Calculated properties

ωB97M-V/C-PCM//B3LYP-D4 run on the aqueous cleavage of the Si-Ge bond of Si(OH)-Ge at a corner of a ten-atom cage cut from silicon and capped with H, as on a (111) face, with Si elsewhere (a cluster model of SiGe) by water, 3 further explicit waters, in pure water, direct path with no adduct (remark: this method missed its lab check; in ωB97M-V/SMD it lies below a neighboring minimum, so is no barrier from that side) finished: Gibbs free energy of the first transition state (Si–O formation, Si–Ge cleavage and H transfer) relative to the separated reactants at 25 °C = 75.1 kJ mol⁻¹
LC-ωPBE-D3(BJ)/SMD//B3LYP-D4 run on Si-Ge bond-breaking step in wet etching of SiGe (modeled by the Si(GeH₃)(OH)₂-GeH₃ cluster) by liquid water, neat H₂O, associative path, 3 added explicit H₂O (remark: this method missed its lab check) finished: Gibbs free energy of the first transition state (Si-O bond formation) relative to the separated reactants at 25 °C = 65.5 kJ mol⁻¹, G(first intermediate, adduct) − G(separated reactants) at 25 °C = 61.4 kJ mol⁻¹, free-energy change from the separated reactants to the second transition state (Si–Ge bond scission accompanied by hydrogen transfer) at 25 °C = 85.4 kJ mol⁻¹, relative Gibbs energy ΔG of INT2 (bond cleaved, incoming group bound to the central atom, 25 °C, separated reactants as zero) = 61.6 kJ mol⁻¹
r2SCAN-D4/SMD//B3LYP-D4 run on aqueous Si-C bond breaking with water as the reactant (Si(OH)₃-CH₂Si(OH)₃ cluster for SiC or SiCO), neat H₂O, associative path, 3 added explicit H₂O (remark: this method missed its lab check; in ωB97M-V/SMD it lies below a neighboring minimum, so is no barrier from that side) finished: ΔG(separated reactants → TS1) for Si-O formation with 2 H transfers at 25 °C = 78.4 kJ mol⁻¹
ωB97M-V/SMD//B3LYP-D4 run on aqueous oxidation of the Si-H bond of Si(OSiH₃)(SiH₃)₂-H (a cluster model of silicon's native oxide) by H₂O₂ with HCl, 3 extra waters included explicitly, relative to the preassociated etchant at 1 M, multistep oxidation path (remark: this method missed its lab check; in ωB97M-V/SMD it lies below a neighboring minimum, so is no barrier from that side) finished: ΔG(separated reactants → TS1) for Si-O formation with 2 H transfers at 25 °C = 101.1 kJ mol⁻¹
ωB97M-V/C-PCM//B3LYP-D4 run on breaking of the Mo-O bond in a cluster model of MoO₃, MoO₂(OH)-OMoO₂OH, on reaction with H₃PO₄ in the aqueous phase, microsolvated by 3 extra waters, 1 mol/L etchant, metal binds the entering ligand first (remark: this method missed its lab check; includes the metal's uptake of water; the metal may hold too few waters; forms with a further bridge, which can be much lower, were left out) finished: relative Gibbs energy of TS1 (Mo-O bond forming and H transfer, 25 °C, separated reactants taken as zero) = 4.9 kJ mol⁻¹, ΔG of the intermediate vs. separated reactants (bond intact, new ligand other than H2O on the metal, 25 °C) = -42.4 kJ mol⁻¹, ΔG of TS2 vs. separated reactants (Mo–O cleavage, 25 °C) = 1.0 kJ mol⁻¹, free energy of the product complex with respect to the isolated reactants at 25 °C = -20.5 kJ mol⁻¹
ωB97M-V/C-PCM//B3LYP-D4 run on aqueous-phase oxidation of the Ge-Ge bond of Ge(GeH₃)₂(OH)-GeH₃ (Ge cluster model) by H₂O₂ + NH₃, 3 extra waters included explicitly, relative to the preassociated etchant at 1 M, multistep oxidation path (remark: this method missed its lab check; in ωB97M-V/SMD it lies below a neighboring minimum, so is no barrier from that side) finished: relative Gibbs energy of TS1 (Ge-O bond forming and H transfer, 25 °C, separated reactants taken as zero) = 41.0 kJ mol⁻¹
r2SCAN-D4/SMD//B3LYP-D4 run on the aqueous cleavage of the Ge-Ge bond of Ge(GeH3)(OH)F-GeH3 (a cluster model of germanium) by water, 3 further explicit waters, in pure water, associative path (remark: this method missed its lab check; in ωB97M-V/SMD it lies below a neighboring minimum, so is no barrier from that side) finished: ΔG(separated reactants → TS1) for Ge-O formation with 2 H transfers at 25 °C = 50.3 kJ mol⁻¹, free energy of the H-transfer transition state TS3 relative to the isolated reactants at 25 °C = 112.7 kJ mol⁻¹
ωB97M-V/C-PCM//B3LYP-D4 run on the aqueous cleavage of the Ta-N bond of TaO(OH)2-NHTaO(OH)2 (a cluster model of the oxidised surface of a nitride of Ta) by HF2⁻, 3 further explicit waters, etchant at 1 mol/L, a path on which the metal first binds the new group (remark: this method missed its lab check; includes the metal's uptake of water; the metal may hold too few waters; forms with a further bridge, which can be much lower, were left out) finished: Gibbs free energy of the first transition state (Ta-F bond formation) relative to the separated reactants at 25 °C = -135.0 kJ mol⁻¹, ΔG(INT1) at 25 °C relative to separated reactants (scissile bond intact, incoming non-water ligand coordinated to the metal) = -208.3 kJ mol⁻¹, Gibbs energy change from the separated reactants to transition state 2 (formation of the Ta–F bond accompanied by hydrogen transfer) at 25 °C = -159.7 kJ mol⁻¹, ΔG(IM2) relative to isolated reactants (bond unbroken, new metal-bound group other than H₂O, T = 25 °C) = -231.5 kJ mol⁻¹, ΔG‡ for Ta-N bond cleavage via TS3 measured from the separated reactants at 25 °C = -180.6 kJ mol⁻¹
ωB97M-V/SMD//B3LYP-D4 run on the aqueous oxidation of the Si-Si bond of SiH(SiH3)F-SiH3 (a cluster model of silicon) by peracetic acid with HF, 3 further explicit waters, etchant at 1 mol/L, its parts already together, multistep oxidation (remark: this method missed its lab check; in ωB97M-V/SMD it lies below a neighboring minimum, so is no barrier from that side) finished: relative Gibbs energy of TS1 (Si-O bond forming and H transfer, 25 °C, separated reactants taken as zero) = 38.2 kJ mol⁻¹
PBE0-D3(BJ)/SMD//B3LYP-D4 run on aqueous YCl₂(H₂O)-OY(OH)₂(H₂O) + H₂O₂ reaction (Y–O cleaved, etchant O–O bond preserved, Y₂O₃ cluster model), microsolvated by 3 extra waters, 1 mol/L etchant, metal binds the entering ligand first (remark: this method missed its lab check; includes the metal's uptake of water; the metal may hold too few waters; forms with a further bridge, which can be much lower, were left out) finished: Gibbs free energy of the first transition state (Y-O bond formation) relative to the separated reactants at 25 °C = -65.1 kJ mol⁻¹, ΔG(IM2) relative to isolated reactants (bond unbroken, new metal-bound group other than H₂O, T = 25 °C) = -95.9 kJ mol⁻¹, Gibbs free energy change from the isolated reactants to the third transition state (coupled Y-O cleavage and H transfer) at 25 °C = -58.7 kJ mol⁻¹, free energy of the product complex with respect to the isolated reactants at 25 °C = -73.2 kJ mol⁻¹
LC-ωPBE-D3(BJ)/SMD//B3LYP-D4 run on aqueous-phase reaction of NH₂O⁻ with the hydrogen-terminated Si10 cage that cleaves the SiF₂-Si bond at an edge site representing the (100) surface, 1 M etchant, 3 more waters treated explicitly, associative channel (remark: this method missed its lab check; no saddle was found, so a constrained structure stands in for it) finished: Gibbs free energy of the first transition state (Si-O bond formation) relative to the separated reactants at 25 °C = 29.7 kJ mol⁻¹, Gibbs energy of the fourth transition state relative to the separated reactants (Si-Si breaks, 25 °C) = -14.6 kJ/mol
r2SCAN-D4/SMD//B3LYP-D4 run on HF₂⁻-mediated Si–O bond scission in the SiO₂ model cluster SiF₃-OSiH₃ in water, 1 extra explicit H2O, 1 M etchant, associative mechanism (remark: this method missed its lab check; no saddle was found, so a constrained structure stands in for it; with so few waters the separated reactants lie too high, so the etchant seems too reactive) finished: relative Gibbs energy of TS1 (Si-F bond forming and H transfer, 25 °C, separated reactants taken as zero) = 24.3 kJ mol⁻¹
ωB97M-V/C-PCM//B3LYP-D4 run on aqueous cleavage of the Si-C bond of SiF3-CH=CH2 (a cluster model of a low-k film, as made or after a plasma) by HF, 1 M etchant, 3 more waters treated explicitly, associative channel (remark: this method missed its lab check; in ωB97M-V/SMD it lies below a neighboring minimum, so is no barrier from that side) finished: relative Gibbs energy of TS1 (Si-F bond forming and H transfer, 25 °C, separated reactants taken as zero) = 40.5 kJ mol⁻¹
r2SCAN-D4/SMD//B3LYP-D4 run on aqueous cleavage of the Ge-Ge bond of GeH2-Ge on an edge of a ten-atom cage cut from germanium and capped with H, as on a (100) face (a cluster model of germanium) by F⁻, with 3 extra water molecules treated explicitly, 1 mol L⁻¹ etchant, direct pathway involving no adduct (remark: this method missed its lab check; no saddle was found, so a constrained structure stands in for it) finished: TS1 Gibbs energy minus the sum of the isolated reactant Gibbs energies (Ge-F formation, Ge-Ge scission, T = 25 °C) = 136.4 kJ mol⁻¹, G(TS2) − ΣG(isolated reactants) for the Ge–O bond-forming step at 25 °C = 139.3 kJ mol⁻¹
LC-ωPBE-D3(BJ)/SMD//B3LYP-D4 run on B(OH)F-OSi(OH)₃ + H₂PO₄⁻ reaction in water (B–O cleavage, borosilicate glass cluster model), 1 M etchant, 3 more waters treated explicitly, associative channel (remark: this method missed its lab check; no saddle was found, so a constrained structure stands in for it) finished: Gibbs free energy of the first transition state (B-O bond formation) relative to the separated reactants at 25 °C = 12.4 kJ mol⁻¹
ωB97M-V/SMD//B3LYP-D4 run on Si-Si bond cleavage in Si(SiH₃)F₂-SiH₃ (a cluster model of silicon) by F⁻ in aqueous solution, no explicit water beyond the model, etchant concentration 1 mol·L⁻¹, associative mechanism (remark: this method missed its lab check; no saddle was found, so a constrained structure stands in for it; with so few waters the separated reactants lie too high, so the etchant seems too reactive) finished: Gibbs free energy of the first transition state (Si-F bond formation) relative to the separated reactants at 25 °C = 17.1 kJ mol⁻¹, free energy of the second transition state (Si–Si bond breaking) with respect to the isolated reactants at 25 °C = -27.6 kJ mol⁻¹
LC-ωPBE-D3(BJ)/SMD//B3LYP-D4 run on cleavage of the Si–Cl bond in the Si(SiH₃)₃–Cl cluster model of halogen-etched silicon by HF₂⁻ in aqueous solution, 1 M etchant, 4 more waters treated explicitly, associative channel (remark: this method missed its lab check; no saddle was found, so a constrained structure stands in for it) finished: Gibbs free energy of the first transition state (Si-F bond formation) relative to the separated reactants at 25 °C = 29.4 kJ mol⁻¹, ΔG of TS2 vs. separated reactants (Si–Cl cleavage, 25 °C) = -5.6 kJ mol⁻¹
ωB97M-V/SMD//B3LYP-D4 run on the aqueous cleavage of the Si-O bond of SiF3-OSiH3 (a cluster model of SiO2) by OH⁻, no further explicit waters, etchant at 1 mol/L, associative path (remark: this method missed its lab check; no saddle was found, so a constrained structure stands in for it; with so few waters the separated reactants lie too high, so the etchant seems too reactive) finished: Gibbs free energy of the first transition state (Si-O bond formation) relative to the separated reactants at 25 °C = 17.8 kJ mol⁻¹
LC-ωPBE-D3(BJ)/SMD//B3LYP-D4 run on Si–Si bond oxidation by ClO⁻ in water at a Si(OH)F-Si edge site of the H-capped Si10 cage cluster modeling Si(100), extra explicit H2O: 3, etchant: 1 mol/L, reaction type: multistep oxidation (remark: this method missed its lab check; no saddle was found, so a constrained structure stands in for it) finished: Gibbs free energy of the first transition state (Si-O bond formation) relative to the separated reactants at 25 °C = 31.2 kJ mol⁻¹
LC-ωPBE-D3(BJ)/SMD//B3LYP-D4 run on the aqueous oxidation of the Si-Si bond of SiH(OH)2-SiH3 (a cluster model of silicon) by H2O2 with HF, 3 further explicit waters, etchant at 1 mol/L, its parts already together, multistep oxidation (remark: this method missed its lab check; in ωB97M-V/SMD it lies below a neighboring minimum, so is no barrier from that side) finished: relative Gibbs energy of TS1 (Si-O bond forming and H transfer, 25 °C, separated reactants taken as zero) = 52.2 kJ mol⁻¹
r2SCAN-D4/SMD//B3LYP-D4 run on the aqueous cleavage of the Si-O bond of SiF3-OGe(OH)3 (a cluster model of SiGe's oxide) by H3PO4, 3 further explicit waters, etchant at 1 mol/L, associative path (remark: this method missed its lab check) finished: Gibbs free energy of the first transition state (Si-O bond formation) relative to the separated reactants at 25 °C = 8.0 kJ mol⁻¹, G(first intermediate, adduct) − G(separated reactants) at 25 °C = -11.0 kJ mol⁻¹
PBE0-D3(BJ)/SMD//B3LYP-D4 run on the aqueous oxidation of the Si-C bond of Si(OH)F2-CH2SiH3 (a cluster model of SiC or SiCO) by H2O2, 3 further explicit waters, etchant at 1 mol/L, multistep oxidation (remark: this method missed its lab check; in ωB97M-V/SMD it lies below a neighboring minimum, so is no barrier from that side) finished: relative Gibbs energy of TS1 (Si-O bond forming and H transfer, 25 °C, separated reactants taken as zero) = 52.4 kJ mol⁻¹
PBE0-D3(BJ)/SMD//B3LYP-D4 run on the aqueous cleavage of the Si-Ge bond of Si(OSiH3)2(GeH3)-GeH3 (a cluster model of SiGe under its native oxide) by F⁻, 3 further explicit waters, etchant at 1 mol/L, associative path (remark: this method missed its lab check) finished: Gibbs free energy of the first transition state (Si-F bond formation) relative to the separated reactants at 25 °C = 42.8 kJ mol⁻¹
r2SCAN-D4/SMD//B3LYP-D4 run on breaking of the In-N bond in a cluster model of InN, In(OH)F(H₂O)-NHIn(OH)₂(H₂O), on reaction with HCl in the aqueous phase, 1 M pre-complexed etchant, +3 explicit H2O, new metal-ligand bond forms first (remark: this method missed its lab check; the vibrations don't confirm a saddle; includes the metal's uptake of water; the metal may hold too few waters; forms with a further bridge, which can be much lower, were left out) finished: Gibbs free energy of the first transition state (In-Cl bond formation) relative to the separated reactants at 25 °C = -75.4 kJ mol⁻¹